DFT results

LuYSi$_2$O$_7$ [C2, no. 5], at 4.5 gigapascals
functional: DFT-PBEsol
lowest optical phonon at the zone centre (negative if imaginary): 97.84 cm⁻¹
mean electronic relative permittivity: 3.321
long-wavelength refractive index (mean over directions): 1.822